According to rev-vdW-DF2//r2SCAN+rVV10, the reaction SiF4(g) → SiF3* + F* (dissociative adsorption) at neighbouring atoms of two dimers in one row (bare Si and bare Si) on H-terminated Si(001)-(2×1) except at the reaction site (2.36 nm² cell) (remark: not checked against measurements) has a reactant adsorption energy (negative if bound) of -0.22 eV and an E(product) − E(separated reactants) of -2.11 eV.
According to RPBE//r2SCAN+rVV10, the etch step (*O)2SiCl2 + Cl2(g) → (*O)SiCl3 + *OCl (Cl2 breaking the Si-O back bond; once the site has reacted with 1 HCl) on a-SiO2 with 4.1 surface OH sites per nm² (at the Si that starts bonded to O at 1.60, O at 1.61, Cl at 2.03 and Cl at 2.04 Å, whose 1.61 Å bond breaks, 1.45 nm² cell) (remark: not checked against measurements; one patch of a glass that a learned potential made; one site of one small amorphous model; the surface is metastable, as it has a lower form) has an E_ads of the reactant (negative if bound) of 0.12 eV and an energy change on forming the product from the separated reactants of 1.29 eV.
According to r2SCAN+rVV10, the etch step (*C)2(*CH)CH + CH3(g) → (*C)2(*CH)C• + CH4(g) (CH3• taking H) on C(100)-(2×1):H diamond with one H per dimer C (1.01 nm² cell) (remark: not checked against measurements) has an E_ads of the reactant (negative if bound) of -0.12 eV, a ΔE_rxn with reactants and products at infinite separation of -0.10 eV, a reaction energy before product desorption (relative to isolated reactants) of -0.24 eV and a desorption energy of the gas-phase product of 0.14 eV.
At the RPBE//r2SCAN+rVV10 level, the reaction SiF4(g) → SiF3* + F* (dissociative adsorption; the two halves go to the two atoms of one dimer) at whichever two nearby dimer atoms give the lowest path (bare Ge and bare Ge) on clean Ge(001) 2×1 (2.56 nm² cell) (remark: not checked against measurements) shows a reactant adsorption energy (negative if bound) of 0.09 eV and an E(product) − E(separated reactants) of 0.02 eV.
According to ωB97M-V//r2SCAN+rVV10, the reaction O-Ga(NMe2)2* + H2O → O-Ga(NMe2)(OH)* + HNMe2 (co-reactant's ligand exchange; following O-H* + Ga(NMe2)3 → O-Ga(NMe2)2* + HNMe2; the grafted Ga is bonded to one O and one OH of the surface) on hydroxyl-terminated β-Ga2O3(010), 5.8 terminal OH and 5.8 bridging OH per nm² (1.37 nm² cell) (remark: not checked against measurements) has a reactant adsorption energy (negative if bound) of -0.89 eV, a reaction energy from separated reactants to separated products, best site found of -0.59 eV and an energy of the adsorbed products relative to the separated reactants, before desorption of -0.82 eV.
At the r2SCAN+rVV10 level, the reaction O-H* + SnI4 → O-SnI3* + HI (first ligand exchange) on hydroxylated cubic bixbyite In2O3(111) with 3.4 bridging OH groups per nm² (1.78 nm² cell) (remark: not checked against measurements) shows a reactant adsorption energy (negative if bound) of -1.74 eV, an energy of the separated products relative to the separated reactants of 0.11 eV, a reaction energy from separated reactants to separated products, best site found of -0.29 eV, an energy of the adsorbed products relative to the separated reactants, before desorption of -0.31 eV and an E_des of the gaseous product of 0.42 eV.
At the HSE06-D3(BJ)//r2SCAN+rVV10 with a ωB97M-V cluster correction level, the etch step (*N)SiF3 + CHF3(g) → *N(CHF2) + SiF4(g) (CHF3 breaking the last Si-N back bond; once the site has reacted with 2 HF) on β-Si3N4(0001) with 6.0 NH2 and 6.0 NH per nm² (1.50 nm² cell) (remark: not checked against measurements) shows an E_ads of the reactant (negative if bound) of -0.32 eV, a ΔE_rxn with reactants and products at infinite separation of -0.30 eV and a reaction energy before product desorption (relative to isolated reactants) of -0.68 eV.
At the rev-vdW-DF2//r2SCAN+rVV10 level, the reaction O-Zr(NEtMe)3* + H2O → O-Zr(NEtMe)2(OH)* + HNEtMe (co-reactant's ligand exchange; following O-H* + Zr(NEtMe)4 → O-Zr(NEtMe)3* + HNEtMe; the grafted Zr is bonded to one O and two OH of the surface) on hydroxylated α-Al2O3(0001), with 15.3 bridging OH per nm² (1.37 nm² cell) (remark: not checked against measurements) shows an E_ads before reaction (negative = bound) of -0.62 eV, a reaction energy with reactants and products at infinite separation of -0.63 eV, an overall reaction energy at the most favourable site found (isolated reactants → isolated products) of -0.73 eV, a reaction energy ΔEr before product desorption, referenced to the separated reactants of -0.65 eV and a desorption energy E_des of the gaseous product of 0.02 eV.